DFT results

We ran r2SCAN+rVV10, with HSE06's ε∞ on Gd3AlO6 [Cmc21] and found that its static ε<sub>r</sub> is 13.8. We ran B3LYP on BeMgGe<sub>2</sub>As<sub>4</sub> [I-4, #82] and found that its static ε<sub>r</sub> is 12.4. We ran DFT-r2SCAN on Ga<sub>3</sub>ZnON<sub>3</sub> [P1, #1] and found that its static ε<sub>r</sub> is 10.1. When W<sub>3</sub>InMn<sub>2</sub>Se<sub>8</sub> [Cm, #8] is calculated with r2SCAN+U, with PBEsol+U's ε∞ (remark: relaxed again into space group C2/m, with a volume 10% larger than its try's), the static ε<sub>r</sub> is 10.8. When wolframite-type WMgO<sub>4</sub> is calculated with DFT-HSE06, the static ε<sub>r</sub> is 13.5. When it is measured, the static permittivity is 18 (298 K, eps11 component, 5-500 kHz). When SnTl<sub>2</sub>O<sub>3</sub> [Pnma, #62] is calculated with r2SCANh, the static ε<sub>r</sub> is 19.4. When SrNb6O16 [Cm] is calculated with r2SCANh, the static ε<sub>r</sub> is 39.0. When CuNb2O6 [Pbcn] is calculated with r2SCAN+U, with HSE06's ε∞, the static ε<sub>r</sub> is 23.4. In the lab, CuNb2O6 (phase not stated) shows a static permittivity of 17.1 (ceramic, at 7.4 GHz).